Calculated properties

formula & space group & system & functional & remark & result \\
\hline
Pt2S3 & R-3m & Rh substituting for Pt (3-fold site), 1 in 12 & HSE06 & - & N(E) within ~0.4 eV of EF 0.178 states/eV per atom \\
Hf₅Te₄ & #87 & tungsten-on-hafnium substitution (13-fold site), 1/15 substitution & r2SCAN & - & N(E) within ~0.4 eV of EF 0.489 states/eV per atom \\
BaSrMg₄ & #216 & - & PBEsol & - & N(E) within ~0.4 eV of EF 0.816 states/eV per atom \\
Ba₃Sr & #63 & - & HISS & - & N(E) within ~0.4 eV of EF 1.257 states/eV per atom \\
WTi2Si2C5 & R3m & neutral W-on-Si antisite (site 1 of 2), 40-atom cell & PBEsol & doubtful: the average over energy may be far from the value at the Fermi level itself, and can even change the other way & N(E) within ~0.4 eV of EF 0.314 states/eV per atom \\
Pt2PdGe & Fmmm & neutral Pd vacancy, 32-atom cell & r2SCAN & - & N(E) within ~0.4 eV of EF 0.365 states/eV per atom \\
Cr₂AgS₄ & #141 & zinc-on-silver substitution, 1/4 substitution & r2SCAN & - & N(E) within ~0.4 eV of EF 0.354 states/eV per atom; spin polarization near the Fermi level 65.57 %; total magnetization of the cell 21.24 μB; largest on-site spin moment 2.846 μB \\
LaRhAl5 & P4/mmm & neutral H interstitial, 28-atom cell & HSE06 & - & N(E) within ~0.4 eV of EF 0.242 states/eV per atom \\
L12 PdCu3 & Pm-3m & Ir substituting for Pd, 1 in 8 & HSE06 & - & N(E) within ~0.4 eV of EF 0.283 states/eV per atom \\
SnGe3Si & R3m & - & HSEsol & - & N(E) within ~0.4 eV of EF 0.024 states/eV per atom \\
Na₅Li₃ & #229 & - & SCAN & - & N(E) within ~0.4 eV of EF 0.474 states/eV per atom \\
yttrium tetraboride & #127 & zirconium-on-yttrium substitution, 1/8 substitution & PBEsol & - & N(E) within ~0.4 eV of EF 0.118 states/eV per atom \\